DFT results

PBEsol run on Ca4PSbO (space group I4mm) finished: orientationally averaged effective hole mass (harmonic average) = 0.325 m_e, Voigt–Reuss–Hill shear modulus = 38.28 GPa, polycrystalline Young's modulus (Hill) = 93.35 GPa, elastic stiffness constant C11 = 118.2 GPa, elastic stiffness constant C12 = 30.30 GPa
PBE+D3(BJ) run on GaInSe2 (space group R3m), two-dimensional structure, 4-layer finished: orientationally averaged effective hole mass (harmonic average) = 1.327 m_e
PBEsol run on Sr3ZrHfSnO9 (space group Amm2) (remark: doubtful) finished: orientationally averaged effective hole mass (harmonic average) = 1.165 m_e
PBE run on TiHf2SrBa2O9 (space group Cmmm) (remark: doubtful) finished: orientationally averaged effective hole mass (harmonic average) = 1.501 m_e
LDA (VWN) run on Sb2Te3 (space group R-3m), two-dimensional structure, 1L nanosheet finished: orientationally averaged effective hole mass (harmonic average) = 0.219 m_e
vdW-DF-cx run on rock salt NaF (remark: doubtful) finished: orientationally averaged effective hole mass (harmonic average) = 2.622 m_e
PBE run on BiSb3SeTe5 (space group Cm) finished: orientationally averaged effective hole mass (harmonic average) = 0.264 m_e
PBE run on cubic double perovskite TaScSr2O6 (remark: doubtful) finished: orientationally averaged effective hole mass (harmonic average) = 1.316 m_e
PBE run on NaBiZrTiO6 (space group Cm) (remark: doubtful) finished: orientationally averaged effective hole mass (harmonic average) = 1.766 m_e
LDA run on 4H-CdI2, two-dimensional structure, 1L nanosheet finished: orientationally averaged effective hole mass (harmonic average) = 0.622 m_e
RPBE run on ReK2I4Cl2 (space group I4/mmm) (remark: doubtful) finished: orientationally averaged effective hole mass (harmonic average) = 1.809 m_e
LAK run on La8O8TeSSe2 (space group C2/m) finished: orientationally averaged effective hole mass (harmonic average) = 0.859 m_e
RPBE+D3 run on PbSrF4 (space group R-3m) finished: orientationally averaged effective hole mass (harmonic average) = 4.703 m_e
PBEsol run on Pb3SSeTe (space group I4mm) (remark: doubtful: the gap is so narrow that the bands may be inverted) finished: orientationally averaged effective hole mass (harmonic average) = 0.146 m_e
PBE run on AlInO3 (space group R-3c) finished: orientationally averaged effective hole mass (harmonic average) = 1.785 m_e
PBE run on SnSiO4 (space group C2) (remark: doubtful) finished: orientationally averaged effective hole mass (harmonic average) = 3.140 m_e
r²SCAN+D3(BJ) run on BiSb3Se4Te2 (space group Pm), two-dimensional structure, 1L nanosheet finished: orientationally averaged effective hole mass (harmonic average) = 0.720 m_e
PBE+D3(BJ) run on Sn5MgO6 (space group Cm) finished: orientationally averaged effective hole mass (harmonic average) = 0.881 m_e
r²SCAN+D3(BJ) run on GaInS2 (space group P-3m1), two-dimensional structure, 3-layer finished: orientationally averaged effective hole mass (harmonic average) = 6.552 m_e
r²SCAN+rVV10 run on Ga2InSe2S (space group Cm), two-dimensional structure, 1L nanosheet finished: orientationally averaged effective hole mass (harmonic average) = 2.481 m_e
PBE run on AlRbO2 (space group Pna21) finished: orientationally averaged effective hole mass (harmonic average) = 1.931 m_e, Voigt–Reuss–Hill shear modulus = 33.18 GPa, polycrystalline Young's modulus (Hill) = 84.54 GPa
LDA run on Zr2SSe3 (space group Cm), two-dimensional structure, 3-layer finished: orientationally averaged effective hole mass (harmonic average) = 0.166 m_e
PBE+D3(BJ) run on InAgCl4 (space group P-1) (remark: doubtful) finished: orientationally averaged effective hole mass (harmonic average) = 3.045 m_e
rev-vdW-DF2 run on PbNCSCl (space group P21/m) (remark: doubtful) finished: orientationally averaged effective hole mass (harmonic average) = 0.974 m_e